Computed values

r2SCAN+rVV10 run on CoAu2CuSn4 [P3m1], (11-20) surface, 8.2 Å film (remark: doubtful: it includes the strain energy of another functional's geometry) finished: γ_surf = 1.18 J/m2
DFT (LDA) run on Ga2Se5 [No. 12] finished: reciprocal of the direction-averaged inverse hole effective mass = 0.681 m0
MACE-MPA-0 (machine-learned potential) run on WCrMn4 [F-43m], Sb substituting for Cr, 1 in 4 finished: substitutional energy = 1.15 eV
DFT-r2SCAN run on CuAl2Se4 [I-42m] finished: cell parameter a = 5.297 Å, lattice constant c = 11.66 Å
PBEsol+SOC run on Mn3Sn [P63/mmc], (10-10) surface, 4.6 Å film (remark: doubtful) finished: total magnetic moment per atom = 0.43 Bohr magnetons per atom
r2SCAN+SOC run on Pd2Si [No. 157], point defect Bi_Pd (4-fold site), sublattice concentration 1/18 finished: mean density of states in a window of roughly ±0.4 eV centred on E_F = 0.261 states/eV per atom
PET-MAD-S 1.6 (machine-learned potential) run on Y2Al3S6 [No. 5] finished: formation enthalpy = -1.45 eV/atom
HSE03 run on Rh2NiAl4 [No. 166] finished: mean density of states in a window of roughly ±0.4 eV centred on E_F = 0.265 states/eV per atom